Calculated properties

silicon dangling bond bonded to three N with Sb substituted for the silicon atom, near the interface of Si3N4 on the polar faces of Al0.25Ga0.75N, a-Si3N4/Al0.25Ga0.75N(000-1) N-face, interface 2, 5.1 Å into the a-Si3N4 by HSE06 hybrid DFT (remark: one site in one model; a metastable level; its depth differs with its charge; this method missed its lab check) -> Fermi level position above the Al0.25Ga0.75N VBM where the stable charge state changes between +1 and 0 1.10 eV
V_Al near the interfaces of SiO2 on polar-terminated Al0.25Ga0.75N, Al0.25Ga0.75N side of interface 1 (metal face (0001), against SiO2), 5.8 Å deep, coordinated by 4 N by HSE06 hybrid DFT (remark: one site in one model; a metastable level; a broken-symmetry spin state; this method missed its lab check) -> Fermi level position above the Al0.25Ga0.75N VBM where the stable charge state changes between +1 and 0 0.90 eV, energy from the +1/0 defect transition level up to the Al0.25Ga0.75N CBM 2.82 eV, +1/0 CTL referenced to the VBM of amorphous SiO2 1.80 eV, CTL (+1/0) depth below the a-SiO2 CBM 5.67 eV
H interstitial near the Al2O3/Al0.25Ga0.75N(0001) interface, 5.0 Å into the Al0.25Ga0.75N from interface 2, the N face, (000-1), of Al0.25Ga0.75N against Al2O3, bonded to 1 N at charge +1, bonded to 1 Al + 2 Ga at charge -1 by HISS (remark: one site in one model; a metastable level in HSE06; the same calculation in HSE06 missed its lab check) -> Fermi level position above the Al0.25Ga0.75N VBM where the stable charge state changes between +1 and 0 4.47 eV, Fermi level position above the Al0.25Ga0.75N VBM where the stable charge state changes between 0 and -1 2.48 eV